DFT results

formula, system, method, remark, result
amorphous Ga-Zn oxide (Ga:Zn = 1:5), "Zn atom (bonded to 4 O; 3.55 Å from the defect) at an O vacancy holding one H (charge +1; as H on metal; the missing O was bonded to 4 Zn; nearest metals Zn at 1.6 Å, Zn at 2.0 Å, Zn at 2.1 Å, Zn at 2.9 Å and Zn at 3.5 Å)", HSE06 on r2SCAN geometries, such values missed their lab check; a learned potential made the glass, QCC C_Q for Zn-67 -11.3 MHz
amorphous In-Zn-O with In:Zn = 1:2, "Zn atom (bonded to 4 O; 3.36 Å from the defect) at an O vacancy holding one H (charge +1; as H on metal; the missing O was bonded to 1 In and 3 Zn; nearest metals Zn at 1.9 Å, Zn at 1.9 Å, In at 2.4 Å, Zn at 2.8 Å and In at 3.0 Å)", LAK on r2SCAN geometries, such values missed their lab check; a learned potential made the glass; includes a lasting rearrangement of the glass, QCC C_Q for Zn-67 9.4 MHz
amorphous In-Zn-O with In:Zn = 1:5, "Zn atom (bonded to 5 O; 3.72 Å from the defect) at interstitial H (charge -1; as H on metal; nearest metals Zn at 1.6 Å, Zn at 1.8 Å, Zn at 2.2 Å, Zn at 3.3 Å and Zn at 3.3 Å)", r2SCAN, such values missed their lab check; a learned potential made the glass; usually not the lowest form at this charge; includes a lasting rearrangement of the glass, QCC C_Q for Zn-67 9.9 MHz; electric field gradient asymmetry parameter 0.50
amorphous In-Zn oxide (In:Zn = 1:3), "Zn atom (bonded to 4 O; to 5 O without the defect; 2.14 Å from the defect) at an O vacancy holding one H (charge -1; as H on metal; the missing O was bonded to 1 In and 3 Zn; nearest metals Zn at 1.3 Å, In at 2.0 Å, Zn at 2.1 Å, Zn at 2.3 Å and Zn at 3.1 Å)", r2SCAN, "such values missed their lab check; a learned potential made the glass; it may ionize in a larger cell; metals trap two of the electrons, and in HSE06 such forms are almost never as stable as charge +1; the sign means little, as η is near 1", QCC C_Q for Zn-67 9.0 MHz; electric field gradient asymmetry parameter 1
amorphous Ga-Zn-O with Ga:Zn = 1:1, "Zn atom (bonded to 4 O; 3.02 Å from the defect) at an O vacancy (charge 0; the missing O was bonded to 1 Ga and 3 Zn; nearest metals Zn at 1.6 Å, Ga at 1.6 Å, Zn at 1.8 Å, Ga at 3.0 Å and Zn at 3.0 Å)", HSE06 on r2SCAN geometries, such values missed their lab check; a learned potential made the glass, QCC C_Q for Zn-67 24.0 MHz
amorphous In-Zn oxide (In:Zn = 1:1), "Zn atom (with a share of the trapped electrons; neighbours O at 1.98, 2.01 and 2.03 Å; nearest metal In at 2.61 Å; 2.52 Å from the defect) at interstitial H (charge -1; as a hydroxyl; nearest metals Zn at 2.3 Å, In at 2.5 Å, Zn at 2.5 Å, Zn at 2.7 Å and In at 3.0 Å)", LAK on r2SCAN geometries, "such values missed their lab check; a learned potential made the glass; it may ionize in a larger cell; metals trap two of the electrons, and in HSE06 such forms are almost never as stable as charge +1; includes a lasting rearrangement of the glass", QCC C_Q for Zn-67 13.3 MHz; electric field gradient asymmetry parameter 0.70
amorphous In-Zn oxide (In:Zn = 2:1), "Zn atom (bonded to 4 O; 2.52 Å from the defect) at interstitial H (charge -1; as a hydroxyl; nearest metals Zn at 2.5 Å, In at 2.5 Å, Zn at 2.5 Å, In at 2.9 Å and Zn at 3.1 Å)", HSE06 on r2SCAN geometries, "such values missed their lab check; a learned potential made the glass; it may ionize in a larger cell; metals trap two of the electrons, and in HSE06 such forms are almost never as stable as charge +1", QCC C_Q for Zn-67 -28.2 MHz
amorphous Ga-Zn oxide (Ga:Zn = 2:1), "Zn atom (with a share of the trapped electrons; neighbours O at 2.06, 2.09 and 2.10 Å; nearest metal Ga at 2.41 Å; 1.31 Å from the defect) at an O vacancy (charge 0; the missing O was bonded to 2 Ga and 1 Zn; nearest metals Zn at 1.3 Å, Ga at 1.6 Å, Ga at 2.8 Å, Ga at 3.2 Å and Ga at 3.5 Å)", r2SCAN, such values missed their lab check; a learned potential made the glass; includes a lasting rearrangement of the glass, QCC C_Q for Zn-67 -18.1 MHz; electric field gradient asymmetry parameter 0.36
amorphous Ga-Zn-O with Ga:Zn = 1:2, "Zn atom (bonded to 4 O; 2.52 Å from the defect) at an O vacancy holding two H (charge +2; as one H on metal and a hydroxyl; the missing O was bonded to 1 Ga and 3 Zn; nearest metals Ga at 1.7 Å, Zn at 2.1 Å, Zn at 2.3 Å, Zn at 2.9 Å and Ga at 3.4 Å)", r2SCAN, such values missed their lab check; a learned potential made the glass, QCC C_Q for Zn-67 17.8 MHz; electric field gradient asymmetry parameter 0.75
amorphous In-Ga-Zn-O (In:Ga:Zn = 1:3:6), "Zn atom (bonded to 4 O; 3.75 Å from the defect) at an O vacancy (charge 0; the missing O was bonded to 2 Ga and 2 Zn; nearest metals Ga at 1.5 Å, Zn at 1.6 Å, Zn at 2.3 Å, Ga at 2.7 Å and Ga at 3.5 Å)", HSE06 on r2SCAN geometries, "such values missed their lab check; a learned potential made the glass; the sign means little, as η is near 1", QCC C_Q for Zn-67 20.8 MHz
amorphous In-Ga-Zn-O (In:Ga:Zn = 2:1:3), "Zn atom (bonded to 4 O; to 5 O without the defect; 3.91 Å from the defect) at an O vacancy holding two H (charge 0; as two H on metals; the missing O was bonded to 1 Ga and 3 Zn; nearest metals Zn at 1.9 Å, Zn at 2.0 Å, Zn at 2.5 Å, Ga at 3.2 Å and Zn at 3.3 Å)", LAK on r2SCAN geometries, such values missed their lab check; a learned potential made the glass, QCC C_Q for Zn-67 24.5 MHz